DFT results

With r2SCAN+rVV10, we obtain for Cd4MgSe4Te [Imm2] a volume of 29.2 Å³/atom.
With DFT-PBEsol, we obtain for Ba2MgP2 [#36] a volume of 29.4 Å³/atom.
With DFT-PBEsol, we obtain for SrInS2Cl [#12] a volume of 27.4 Å³/atom.
Calculations on Pb3HgSe2Te2 [#156] with HSE12 yield a volume of 40.1 Å³/atom.
With mBEEF, we obtain for Rb2HgSe [#225] a volume of 37.3 Å³/atom.
Calculations on Ba4Sr2ZrO8 [I4/mmm] with DFT-r2SCAN yield a volume of 19.8 Å³/atom.
With MACE-MPA-0 (machine-learned potential), we obtain for MgCd3SeTe2S [#6] a volume of 31.8 Å³/atom.
Calculations on TiMoCu2 [#44] with r2SCAN+D3(BJ)-ATM yield a volume of 13.6 Å³/atom.